Computed values

ZrZnP [P-62m] by PBEsol → calculated bandgap 0.00 eV
orthorhombic W₅Mo₂ [Fmmm, #69], under biaxial strain of +1.5% in the (100) plane by PBE → calculated bandgap 0.00 eV